With HSE06, we obtain for a tungsten substitutional on titanium (site 1 of 4) in Ti8CN4 in P-4m2 (1 in 16) a substitution energy of 1.88 eV.
Calculations on Se substituting for B in Pt3B in P6322 (1 in 6) with PET-OMat-S (machine-learned potential) yield a substitution energy of 1.74 eV.